We ran DFT (r2SCAN) on V5WRu4 (P4/mmm, No. 123) and found that its elastic modulus C33 is 412.9 GPa, its elastic modulus C44 is 107.3 GPa, its ν (Hill average) is 0.324, its polycrystalline P-wave velocity is 6.316 km s⁻¹, its transverse elastic wave velocity in the polycrystal is 3.225 km s⁻¹ and its Debye temperature (elastic) is 451.3 K. We ran DFT (PBEsol) on ScAgZn4 (P63mc) and found that its elastic modulus C33 is 156.5 GPa, its elastic modulus C44 is 29.40 GPa, its ν (Hill average) is 0.395, its polycrystalline P-wave velocity is 4.155 km s⁻¹, its transverse elastic wave velocity in the polycrystal is 1.728 km s⁻¹ and its Debye temperature (elastic) is 233.9 K.